Calculated properties

tetragonal MgVCo<sub>2</sub> [P4/mmm, #123], (110) surface, 8.1 Å thick film by DFT (PBEsol) => net magnetic moment μ 0.0 Bohr magnetons per atom
L12 TiCo3 [Pm-3m], Fe substituting for Co, 1 in 24 by DFT (PBEsol) => unit-cell edge length a 3.530 Å, mean distance between the dopant and its 12 nearest neighbours 2.502 Å, relative change in mean atomic volume 0.201 %
trigonal LaHfSbO<sub>6</sub> [P312, #149] by r2SCAN meta-GGA => average volume per atom 14 Å^3/atom
MgZrSb, (001) film, about 7 Å thick (on the ordered crystal's own axes), with Zn for the outermost Mg by r2SCAN meta-GGA => D(E) averaged from about 0.2 eV below to about 0.2 eV above E<sub>F</sub> 0.463 states/eV per atom
trigonal MgCd<sub>3</sub>S<sub>3</sub>Se [P3m1, #156], neutral S vacancy defect (Vac<sub>S</sub>) (site 1 of 3), 32-site supercell by BLYP => calculated widest DOS gap near the Fermi level E<sub>F</sub> 1.559 eV, calculated E<sub>LUMO</sub> − E<sub>HOMO</sub> 1.559 eV
hexagonal Hf<sub>3</sub>Co<sub>2</sub>Au<sub>3</sub> [P-62m, #189] by r2SCAN meta-GGA => average volume per atom 17 Å^3/atom
TiTaCo2AlNi3 [Pmm2] by MACE-MPA-0 (machine-learned potential) (remark: doubtful: the cell and its end members may not have kept one structure) => mixing energy relative to TiTaCo<sub>2</sub>Al<sub>4</sub> and TiTaCo<sub>2</sub>Ni<sub>4</sub> in the Pmm2 structure -37.41 meV/atom
tetragonal ScCu<sub>4</sub>P<sub>2</sub> [P4<sub>2</sub>/mnm, #136], neutral Cu vacancy defect (Vac<sub>Cu</sub>), 28-site supercell by HSE06 hybrid DFT => D(E) averaged from about 0.4 eV below to about 0.4 eV above E<sub>F</sub> 0.206 states/eV per atom